Simulation summary

| formula | symmetry | case | method | remark | result |
|---|---|---|---|---|---|
| rhombohedral Hf₂MoFe₃ | R3̄m | neutral Mo monovacancy, supercell of 24 atoms | r²SCAN | not the ground state | density of states within about 0.4 eV of the Fermi level 0.748 states/eV per atom; spin polarisation near the Fermi level -6.35 %; net spin moment of the cell 20.73 μB; largest spin moment on one atom 2.526 μB |
| tetragonal Hf₄CoZn | P4/mmm | - | r2SCAN+rVV10 | - | density of states within about 0.4 eV of the Fermi level 0.618 states/eV per atom; spin polarisation near the Fermi level -4.22 %; largest spin moment on one atom 1.371 μB |
| triclinic Mg₁₃Ag₂ | P1̄ | Cu-for-Ag substitution, 1 out of 6 | HSE06 | - | density of states within about 0.4 eV of the Fermi level 0.311 states/eV per atom |
| orthorhombic MnGa₃ | Fmmm | - | BLYP | - | density of states within about 0.4 eV of the Fermi level 0.514 states/eV per atom; spin polarisation near the Fermi level 0.21 %; largest spin moment on one atom 2.942 μB |
| tetragonal TiCoNiZn | I4̄m2 | Ir-for-Co substitution, 1 out of 8 | mBEEF | - | density of states within about 0.4 eV of the Fermi level 0.506 states/eV per atom |
| rhombohedral Sn₃Si₅Ge₈ | R3m | neutral Si-on-Ge antisite defect (site 7 of 8), supercell of 48 atoms | HSE06 | - | density of states within about 0.4 eV of the Fermi level 0.023 states/eV per atom |
| NiB | C2/c | neutral B-on-Ni antisite, 32-atom cell | r²SCAN | - | density of states within about 0.4 eV of the Fermi level 0.338 states/eV per atom |
| hexagonal SrRh₆GeAs₃ | P6̄m2 | Sb-for-As substitution, 1 out of 9 | r²SCAN | - | density of states within about 0.4 eV of the Fermi level 0.448 states/eV per atom |